Simulation summary

## HfSnTe3S [Pm]
r²SCAN+D3(BJ) results
density: 6.439 g/cm³
average nearest-neighbour interatomic distance: 2.721 Å
unit cell dimension a: 6.620 Å
length of lattice vector b: 3.852 Å
cell length c: 7.202 Å
cell angle beta (conventional cell): 91.04 degrees

## NiRu3Si8 (nickel ruthenium silicide) [Pm-3m]
DFT (PBE) results
density: 5.511 g/cm³
average nearest-neighbour interatomic distance: 2.361 Å
unit cell dimension a: 5.612 Å
mean Ni–neighbor distance (8 nearest neighbors): 2.325 Å
mean Ru–neighbor distance (8 nearest neighbors): 2.467 Å

## rock-salt hafnium(IV) carbide [Fm-3m]
DFT (PBE) results
density: 12.61 g/cm³
average nearest-neighbour interatomic distance: 2.323 Å
mean Hf–neighbor distance (6 nearest neighbors): 2.324 Å
experiment: density 12.67 g/cm³ (rock salt, theoretical density)

## ordered Ge0.5Sn0.5O2 [P21/c]
DFT (PBE) results
density: 6.363 g/cm³
average nearest-neighbour interatomic distance: 1.935 Å
unit cell dimension a: 5.537 Å
length of lattice vector b: 4.693 Å
cell length c: 5.552 Å
cell angle beta (conventional cell): 112.5 degrees

## AlTiZr2Hf2N6 [C2]
DFT (PBEsol) results
density: 8.965 g/cm³
average nearest-neighbour interatomic distance: 2.132 Å
unit cell dimension a: 5.423 Å
length of lattice vector b: 9.373 Å
cell length c: 5.417 Å
cell angle beta (conventional cell): 110.0 degrees

## Ta2NbV3N6 [P31m]
DFT (PBEsol) results
density: 8.262 g/cm³
average nearest-neighbour interatomic distance: 1.893 Å
unit cell dimension a: 5.305 Å
cell length c: 5.703 Å
mean Nb–neighbor distance (4 nearest neighbors): 2.093 Å
mean Ta–neighbor distance (4 nearest neighbors): 2.064 Å

## Y3Lu2AlO9 (yttrium lutetium aluminum oxide) [P31m]
r2SCAN meta-GGA results
density: 6.725 g/cm³
average nearest-neighbour interatomic distance: 2.059 Å
unit cell dimension a: 6.123 Å
cell length c: 5.989 Å
mean Lu–neighbor distance (4 nearest neighbors): 2.248 Å
mean Al–neighbor distance (4 nearest neighbors): 1.780 Å

## VNbO5 (vanadium niobium oxide) [P2/m]
DFT (PBEsol) results
density: 3.410 g/cm³
average nearest-neighbour interatomic distance: 1.771 Å
length of lattice vector b: 3.404 Å
cell angle beta (conventional cell): 91.67 degrees
mean V–neighbor distance (5 nearest neighbors): 1.808 Å